First-principles data

With DFT (PBEsol), we obtain for Pt3NiSi4 (P21/m) (+1.2% shear strain between [100] and [010]) an average nearest-neighbor distance of 2.363 Å, a shortest Ni–neighbor distance in the first coordination shell of 2.286 Å and a first-shell Ni bond distance (max.) of 2.471 Å.
Calculations on tetragonal LiNa2SbI6 (P4/m) (same cell size and shape as LiAg2SbI6) with DFT (PBE) yield an average nearest-neighbor distance of 3.010 Å and an average distance from the Na site to its 4 nearest neighbors of 3.418 Å.
With DFT (PBE), we obtain for orthorhombic Pd2FeCo (Pmm2) (same cell size and shape as Mn2FeCo) an average nearest-neighbor distance of 2.387 Å and an average distance from the Pd site to its 12 nearest neighbors of 2.459 Å.
With DFT (PBE), we obtain for rhombohedral PtNi2Cu4 (R3m) (ε = +2% along [0001], all other strain components zero) an average nearest-neighbor distance of 2.561 Å, a shortest Cu–neighbor distance in the first coordination shell of 2.540 Å and a first-shell Cu bond distance (max.) of 2.752 Å.
Calculations on NbW2Mo (Pmmm) (+1.12% shear strain between [100] and [001]) with DFT (PBEsol) yield an average nearest-neighbor distance of 2.740 Å, a shortest W–neighbor distance in the first coordination shell of 2.740 Å and a first-shell W bond distance (max.) of 2.769 Å.
Calculations on orthorhombic W2VCrN4 (Pmm2) (ε = +2% along [100], all other strain components zero) with DFT (PBE) yield an average nearest-neighbor distance of 2.119 Å, a shortest N–neighbor distance in the first coordination shell of 2.078 Å and a first-shell N bond distance (max.) of 2.164 Å.
With DFT (PBEsol), we obtain for ScTiAl2O6 (P-3m1) (on the lattice of ScYAl2O6) an average nearest-neighbor distance of 1.945 Å and an average distance from the Ti site to its 6 nearest neighbors of 2.150 Å.
With DFT (PBE), we obtain for tetragonal ordered Ba0.5Sr0.5ZrO3 (P4mm) (same cell size and shape as BaSrTi2O6) an average nearest-neighbor distance of 2.138 Å and an average first-shell bond length around the Zr site of 1.998 Å.
Calculations on a sheet of MnTiCl6 (both in-plane lattice constants changed by +2.4%) with DFT (PBEsol) yield an average nearest-neighbor distance of 2.368 Å, a separation of the outermost nuclei along the surface normal of 2.714 Å, a shortest Ti–neighbor distance in the first coordination shell of 2.351 Å and a first-shell Ti bond distance (max.) of 2.351 Å.
With DFT (PBEsol), we obtain for orthorhombic Pb3Si5 (Amm2) (+1.2% shear, axes [001] and [010]) an average nearest-neighbor distance of 2.480 Å, a shortest Si–neighbor distance in the first coordination shell of 2.368 Å and a first-shell Si bond distance (max.) of 2.747 Å.
With DFT (PBEsol), we obtain for NaLiNb2O6 (R3) (+3% biaxial strain in the (11-20) plane, other dimensions held) an average nearest-neighbor distance of 1.970 Å, a shortest Li–neighbor distance in the first coordination shell of 2.178 Å and a first-shell Li bond distance (max.) of 2.564 Å.
Calculations on BaTiO3 (Amm2) (+2% biaxial strain in the (010) plane, other dimensions held) with DFT (PBEsol) yield an average nearest-neighbor distance of 2.075 Å, a shortest O–neighbor distance in the first coordination shell of 1.848 Å and a first-shell O bond distance (max.) of 2.030 Å.
With DFT (PBE), we obtain for trigonal ordered Al0.75Ga0.25N (P3m1) (+4.5% shear, axes [1-100] and [0001]) an average nearest-neighbor distance of 1.909 Å, a shortest N–neighbor distance in the first coordination shell of 1.900 Å and a first-shell N bond distance (max.) of 1.989 Å.
Calculations on hexagonal GaTe (P6_3/mmc) (same cell size and shape as GaSe) with PBE+D3(BJ) yield an average nearest-neighbor distance of 2.471 Å and an average distance from the Te site to its 3 nearest neighbors of 2.580 Å.
With r2SCAN meta-GGA, we obtain for monoclinic Cd2Zn4S3Te3 (Cm) ((001) in-plane biaxial strain of +3%, no out-of-plane cell relaxation) an average nearest-neighbor distance of 2.501 Å, a shortest Te–neighbor distance in the first coordination shell of 2.640 Å and a first-shell Te bond distance (max.) of 2.866 Å.
With PBE+D3(BJ), we obtain for trigonal MoReS3Se (P3m1) ((0001) in-plane biaxial strain of -1.5%, no out-of-plane cell relaxation) an average nearest-neighbor distance of 2.411 Å, a shortest Re–neighbor distance in the first coordination shell of 2.360 Å and a first-shell Re bond distance (max.) of 2.586 Å.
With DFT (PBEsol), we obtain for monoclinic AlIn2Ga3As6 (Cm) (+1.2% shear, axes [001] and [010]) an average nearest-neighbor distance of 2.475 Å, a shortest As–neighbor distance in the first coordination shell of 2.423 Å and a first-shell As bond distance (max.) of 2.618 Å.
With r2SCAN meta-GGA, we obtain for orthorhombic Sb2GaAs3 (Imm2) (same cell size and shape as In2GaAs3) an average nearest-neighbor distance of 2.527 Å and an average distance from the Sb site to its 4 nearest neighbors of 2.754 Å.
Calculations on MnP-type PtSi ((001) in-plane biaxial strain of +2%, no out-of-plane cell relaxation) with DFT (PBE) yield an average nearest-neighbor distance of 2.445 Å, a shortest Si–neighbor distance in the first coordination shell of 2.445 Å and a first-shell Si bond distance (max.) of 2.951 Å.
With DFT (PBEsol), we obtain for tetragonal ScYN2 (P4/mmm) (same cell size and shape as ScInN2) an average nearest-neighbor distance of 2.277 Å and an average distance from the Y site to its 6 nearest neighbors of 2.286 Å.
With DFT (PBEsol), we obtain for monoclinic ordered In0.5GaAl0.5O3 (Cm) ((001) in-plane biaxial strain of +1.5%, no out-of-plane cell relaxation) an average nearest-neighbor distance of 1.868 Å, a shortest In–neighbor distance in the first coordination shell of 2.098 Å and a first-shell In bond distance (max.) of 2.229 Å.
Calculations on hexagonal ScTaMn4 (P-6m2) ((0001) in-plane biaxial strain of +2.4%, no out-of-plane cell relaxation) with DFT (PBEsol) yield an average nearest-neighbor distance of 2.526 Å, a shortest Sc–neighbor distance in the first coordination shell of 2.818 Å and a first-shell Sc bond distance (max.) of 2.988 Å.
With DFT (PBE), we obtain for Os2BSb (P21) (on the lattice of Fe2BSb) an average nearest-neighbor distance of 2.239 Å and an average first-shell bond length around the Os site of 2.153 Å.
Calculations on trigonal SrGaGeH (P3m1) (same cell size and shape as CaGaGeH) with DFT (PBE) (remark: doubtful) yield an average nearest-neighbor distance of 2.118 Å.